Calculated properties

* Ba3Sc2Cr2Si2O5 in I4/mmm: SCAN E$_{f}$ -2.31 eV/atom
* triclinic Ni1 Se5 Zr1 in P-1: r2SCAN+rVV10 E$_{f}$ -0.83 eV/atom
* LaTaCuSi in Pmma: r2SCAN E$_{f}$ -0.43 eV/atom
* monoclinic Cr1 Nb1 P3 in Cm: r2SCAN+rVV10 E$_{f}$ -0.56 eV/atom
* orthorhombic Ga1 Ti2 V1 in Cmcm: PBEsol E$_{f}$ -0.29 eV/atom
* cubic Li3 O1 in Pm-3m: r2SCAN E$_{f}$ -1.31 eV/atom
* triclinic Al1 K2 O46 Sc1 Si15 V8 in P1: r2SCAN+U+rVV10 E$_{f}$ -2.90 eV/atom
* triclinic N1 O2 Sn1 Ta1 in P-1: rev-vdW-DF2 E$_{f}$ -1.74 eV/atom
* cubic Ba2 Cu1 O6 Sb1 in Fm-3m: r2SCAN+U E$_{f}$ -2.06 eV/atom
* triclinic Co1 Mn2 O6 W1 in P-1: r2SCAN+U E$_{f}$ -1.95 eV/atom
* monoclinic Al5 N4 in Cm: r2SCAN E$_{f}$ -1.41 eV/atom
* monoclinic Ag5 Au3 Si2 in P2$_{1}$/m: r2SCAN E$_{f}$ -0.02 eV/atom
* rhombohedral Ni1 S6 Sb2 Sn1 in R3: r2SCAN+rVV10 E$_{f}$ -0.32 eV/atom
* CdGa2Te4 in R-3m: optB86b-vdW E$_{f}$ -0.24 eV/atom
* monoclinic B1 Ba2 Cu1 O5 in P2$_{1}$/m, spin-restricted: r2SCAN E$_{f}$ -2.38 eV/atom
* tetragonal Al1 F3 Mn2 O2 in P-4m2: r2SCAN+U E$_{f}$ -2.79 eV/atom
* YFe2BeSi in I4mm: r2SCAN E$_{f}$ -0.31 eV/atom
* tetragonal Al1 As1 O4 in I-4: r2SCAN+rVV10 E$_{f}$ -2.18 eV/atom [observed: Al1 As1 O4 (P3121): formation enthalpy = -1431.1 kJ/mol, or -2.4721 eV/atom (298.15 K)]
* NaCl-type PaAs: r2SCAN+rVV10 E$_{f}$ -1.19 eV/atom
* monoclinic Al2 O5 Si1 in C2/c: r2SCAN E$_{f}$ -2.95 eV/atom [observed: Al2 O5 Si1 (sillimanite, Pnma): formation enthalpy = -2587.8 kJ/mol, or -3.3525 eV/atom (298 K, adjusted within uncertainties for consistency among polymorphs, calorimetry and phase equilibria)]
* monoclinic Ge1 Mo1 Se5 in P2$_{1}$: r2SCAN+rVV10 E$_{f}$ -0.41 eV/atom
* orthorhombic Ag1 N1 O4 Rb2 in Pmm2: r2SCAN E$_{f}$ -0.91 eV/atom
* monoclinic As1 Cu1 In1 O5 in C2/c: r2SCAN+rVV10 E$_{f}$ -1.38 eV/atom
* trigonal Fe1 In2 Te4 in P-3m1: r2SCAN+rVV10 E$_{f}$ -0.27 eV/atom